Simulation summary

silver bismuth fluoride (AgBiF4) (I4_1md, no. 109), (110) slab, film thickness 10.8 Å | DFT (PBEsol) | IP 6.65 eV
Pd3Se2 (R32), (0001) surface, 13.0 Å film | DFT (PBEsol) | density of states N(E) averaged over approximately EF ± 0.2 eV 0.670 states/eV per atom
rubidium silver indium chloride (RbAgInCl6) (C2, no. 5), (100) slab, film thickness 10.4 Å | r²SCAN+D3(BJ)-ATM | vacuum work function 6.60 eV
Nb2CrMn (Fm-3m), (110) surface, 10.8 Å film | PBEsol+SOC | density of states N(E) averaged over approximately EF ± 0.2 eV 0.896 states/eV per atom | max. atomic spin moment ms 2.245 μ_B | maximum magnitude of the site-projected orbital moment 0.021 μ_B
Fe3Co2Si3 (Cmmm) | DFT (PBEsol) | Debye temperature from elastic constants 557.8 K
yttrium aluminum oxide (Y3AlO6) (R-3, no. 148), neutral interstitial yttrium, cell size N_atoms = 40 | r2SCAN meta-GGA | total spin moment ms of the cell 1 μ_B | max. atomic spin moment ms 0.079 μ_B
NpCo2 (Fd-3m), neutral Np vacancy, 24-atom cell, Np-rich | DFT-LDA (remark: doubtful: it includes the strain energy of another functional's geometry) | energy of formation 2.09 eV
lanthanum yttrium oxide (LaYO3) (P6/mmm, no. 191), substitutional nitrogen impurity at the oxygen site, site fraction 1/18 | r2SCAN meta-GGA (remark: doubtful) | max. atomic spin moment ms 0.760 μ_B
magnesium platinum oxide (MgPt3O8) (R-3m, no. 166) | r²SCAN+D3(BJ) | cell parameter a 6.173 Å | cell length c 12.74 Å
GeSi8C (Cm, no. 8) | MACE-MPA-0 (machine-learned potential) | E_form 0.15 eV/atom
Sr-Pt-Zn-In compound Sr2Pt3Zn4In (C222, no. 21) | r2SCAN meta-GGA | cell parameter a 5.945 Å | length of lattice vector b 5.978 Å | cell length c 11.40 Å
Cu2GeS2Te (Imm2), (100) surface, 3.9 Å film | DFT (PBEsol) | E_surf 0.36 J m⁻²
Ga8P3As2Sb3 (P3m1, no. 156), substitutional tin impurity at the gallium site (next to 1 P and 3 Sb), site fraction 1/24 | SG4 (remark: doubtful: it includes the strain energy of another functional's geometry) | energy of substitution 1.14 eV
AuTlBr4 (C2/m), sheet, 3 layers | SG4 | conduction band minimum below the vacuum level 5.65 eV
Ag-In-Sn compound Ag3InSn2 (Cmcm, no. 63) | PET-MAD-S 1.6 (machine-learned potential) (remark: without LO-TO splitting) | highest-frequency Γ mode without LO–TO splitting 178 cm^-1
BaIrIn4 (Pmma), Pb substituting for In (next to 2 Ir), 1 in 16 | HISS | density of states N(E) averaged over approximately EF ± 0.4 eV 0.215 states/eV per atom
RbGeF2Cl (P2_1/m, no. 11), (010) slab, film thickness 18.0 Å | vdW-DF-C09 | calculated band gap Eg 3.59 eV
zirconium tin selenide (ZrSnSe4) (P2/m, no. 10) | r²SCAN+D3(BJ) | cell parameter a 6.169 Å | length of lattice vector b 3.796 Å | cell length c 6.685 Å | theoretical density 5.580 g/cm3 | average nearest-neighbour interatomic distance 2.689 Å | conventional unit cell angle β 91.88 degrees
GdTe3, sheet | HSE06 hybrid DFT (remark: doubtful) | spin polarisation of the electronic states near the Fermi level 2.71 %
barium gallium silicide (Ba2Ga3Si) (P-6m2, no. 187), (11-20) slab, film thickness 6.5 Å | HSE06 hybrid DFT | calculated band gap Eg 0.00 eV
Hf2TaC2N (P3m1, no. 156) | OFR2 (remark: doubtful: it includes the strain energy of another functional's geometry) | E_form -1.25 eV/atom
PtSeTe (P21/m), (010) surface, 5.9 Å film | HSE06 hybrid DFT (remark: doubtful: it includes the strain energy of another functional's geometry) | E_surf 0.84 J m⁻²
lanthanum yttrium oxide (La4Y2O9) (P1, no. 1) | HISS | calculated largest gap near EF 6.030 eV | calculated energy gap between occupied and unoccupied states 6.030 eV
Rh-Ni-Ga compound Rh3NiGa2 (P4/mmm, no. 123), substitutional lead impurity at the gallium site, site fraction 1/8 | v2-sregTM | density of states N(E) averaged over approximately EF ± 0.4 eV 0.618 states/eV per atom | spin polarisation of the electronic states near the Fermi level -35.20 % | total spin moment ms of the cell 5.7 μ_B | max. atomic spin moment ms 0.889 μ_B